Calculated properties

AgSbO2F2 (C2/c) by r²SCAN+U+rVV10 -> formation energy -1.72 eV/atom
NiW2O7 (C2/m) by r²SCAN+U+rVV10 -> volume 14.8 Å³/atom
Y2PdAs2 (10-13) surface (P63/mmc) by r2SCAN meta-GGA -> surface energy 1.17 J/m2
AuGa3O6 (P2/m) by r2SCAN meta-GGA -> magnetic moment 0.00 μB/atom